{"formula": "hexagonal La2O3", "sg": "P-3m1", "case": "Si on La's site next to a vacancy of O, in its lowest form at each charge", "xc": "HSE06", "remark": "the supercell may bias an open shell's anisotropy; not checked against measurements", "change in formation energy at a hydrostatic volume change of -1.5% (charge +2, Fermi level at the valence band top) [meV]": -1, "change in formation energy at a hydrostatic volume change of +1.5% (charge +2, Fermi level at the valence band top) [meV]": -21, "change in formation energy at -2% biaxial strain in the (001) plane (charge +2, Fermi level at the valence band top) [meV]": -444, "change in formation energy at +2% biaxial strain in the (001) plane (charge +2, Fermi level at the valence band top) [meV]": 438, "change in formation energy at -1% strain under uniaxial stress along [100] in the most favourable orientation (charge +2, Fermi level at the valence band top) [meV]": 0, "change in formation energy at +1% strain under uniaxial stress along [100] in the most favourable orientation (charge +2, Fermi level at the valence band top) [meV]": 6}
{"formula": "α-Al2O3", "sg": "R-3c", "case": "C on Al's site next to C on Al's site, in its lowest form at each charge", "xc": "HSE06", "remark": "the supercell may bias an open shell's anisotropy; not checked against measurements", "change in formation energy at a hydrostatic volume change of -1.5% (charge +4, Fermi level at the valence band top) [meV]": 187, "change in formation energy at a hydrostatic volume change of +1.5% (charge +4, Fermi level at the valence band top) [meV]": -205, "change in formation energy at +2% biaxial strain in the (001) plane (charge +4, Fermi level at the valence band top) [meV]": 525, "change in formation energy at -1% strain under uniaxial stress along [100] in the most favourable orientation (charge +4, Fermi level at the valence band top) [meV]": 15, "change in formation energy at +1% strain under uniaxial stress along [100] in the most favourable orientation (charge +4, Fermi level at the valence band top) [meV]": 72}
{"formula": "hafnon (HfSiO4)", "case": "F_{O}-v_{O} pair, ground-state configuration in each charge state", "xc": "HSE06", "remark": "not checked against measurements", "change in formation energy at a hydrostatic volume change of -1.5% (charge +3, Fermi level at the valence band top) [meV]": 112, "change in formation energy at a hydrostatic volume change of +1.5% (charge +3, Fermi level at the valence band top) [meV]": -122, "change in formation energy at -2% biaxial strain in the (001) plane (charge +3, Fermi level at the valence band top) [meV]": 164, "change in formation energy at +2% biaxial strain in the (001) plane (charge +3, Fermi level at the valence band top) [meV]": -203, "change in formation energy at -1% strain under uniaxial stress along [100] in the most favourable orientation (charge +3, Fermi level at the valence band top) [meV]": 2, "change in formation energy at +1% strain under uniaxial stress along [100] in the most favourable orientation (charge +3, Fermi level at the valence band top) [meV]": -96}
{"formula": "wurtzite GaN", "case": "Re_{Ga}, ground-state configuration in each charge state", "xc": "HSE06", "remark": "not checked against measurements", "change in formation energy at a hydrostatic volume change of -1.5% (charge +1, Fermi level at the valence band top) [meV]": 78, "change in formation energy at a hydrostatic volume change of +1.5% (charge +1, Fermi level at the valence band top) [meV]": -74, "change in formation energy at -2% biaxial strain in the (001) plane (charge +1, Fermi level at the valence band top) [meV]": 294, "change in formation energy at +2% biaxial strain in the (001) plane (charge +1, Fermi level at the valence band top) [meV]": -145, "change in formation energy at -1% strain under uniaxial stress along [100] in the most favourable orientation (charge +1, Fermi level at the valence band top) [meV]": 79, "change in formation energy at +1% strain under uniaxial stress along [100] in the most favourable orientation (charge +1, Fermi level at the valence band top) [meV]": -22}
{"formula": "monoclinic HfO2", "case": "Co_{i}, ground-state configuration in each charge state", "xc": "HSE06", "remark": "the supercell may bias an open shell's anisotropy; not checked against measurements", "change in formation energy at a hydrostatic volume change of -1.5% (charge +2, Fermi level at the valence band top) [meV]": 99, "change in formation energy at a hydrostatic volume change of +1.5% (charge +2, Fermi level at the valence band top) [meV]": -122, "change in formation energy at -2% biaxial strain in the (001) plane (charge +2, Fermi level at the valence band top) [meV]": 158, "change in formation energy at +2% biaxial strain in the (001) plane (charge +2, Fermi level at the valence band top) [meV]": -222, "change in formation energy at -1% strain under uniaxial stress along [100] (charge +2, Fermi level at the valence band top) [meV]": 18, "change in formation energy at +1% strain under uniaxial stress along [100] (charge +2, Fermi level at the valence band top) [meV]": -25}
{"formula": "4H-SiC", "case": "B_{Si}-B_{Si} pair, ground-state configuration in each charge state", "xc": "HSE06", "remark": "the pair may not be bound; not checked against measurements", "change in formation energy at a hydrostatic volume change of -1.5% (charge -2, Fermi level at the valence band top) [meV]": -270, "change in formation energy at a hydrostatic volume change of +1.5% (charge -2, Fermi level at the valence band top) [meV]": 257, "change in formation energy at -2% biaxial strain in the (001) plane (charge -2, Fermi level at the valence band top) [meV]": -856, "change in formation energy at +2% biaxial strain in the (001) plane (charge -2, Fermi level at the valence band top) [meV]": 402, "change in formation energy at -1% strain under uniaxial stress along [100] in the most favourable orientation (charge -2, Fermi level at the valence band top) [meV]": -268, "change in formation energy at +1% strain under uniaxial stress along [100] in the most favourable orientation (charge -2, Fermi level at the valence band top) [meV]": 47}
{"formula": "cubic Y2O3", "case": "O_{i}-O_{i} pair, ground-state configuration in each charge state", "xc": "HSE06", "remark": "the pair may not be bound; the supercell may bias an open shell's anisotropy; not checked against measurements", "change in formation energy at a hydrostatic volume change of -1.5% (charge +2, Fermi level at the valence band top) [meV]": 274, "change in formation energy at a hydrostatic volume change of +1.5% (charge +2, Fermi level at the valence band top) [meV]": -273, "change in formation energy at -2% biaxial strain in the (001) plane in the most favourable orientation (charge +2, Fermi level at the valence band top) [meV]": 359, "change in formation energy at +2% biaxial strain in the (001) plane in the most favourable orientation (charge +2, Fermi level at the valence band top) [meV]": -340, "change in formation energy at -1% strain under uniaxial stress along [110] in the most favourable orientation (charge +2, Fermi level at the valence band top) [meV]": 32, "change in formation energy at +1% strain under uniaxial stress along [110] in the most favourable orientation (charge +2, Fermi level at the valence band top) [meV]": -133}
{"formula": "w-AlN", "case": "C_{N}-v_{N} pair, ground-state configuration in each charge state", "xc": "HSE06", "remark": "not checked against measurements", "change in formation energy at a hydrostatic volume change of -1.5% (charge +1, Fermi level at the valence band top) [meV]": 118, "change in formation energy at a hydrostatic volume change of +1.5% (charge +1, Fermi level at the valence band top) [meV]": -129, "change in formation energy at -2% biaxial strain in the (001) plane (charge +1, Fermi level at the valence band top) [meV]": 164, "change in formation energy at +2% biaxial strain in the (001) plane (charge +1, Fermi level at the valence band top) [meV]": -254, "change in formation energy at -1% strain under uniaxial stress along [100] in the most favourable orientation (charge +1, Fermi level at the valence band top) [meV]": 20, "change in formation energy at +1% strain under uniaxial stress along [100] in the most favourable orientation (charge +1, Fermi level at the valence band top) [meV]": -44}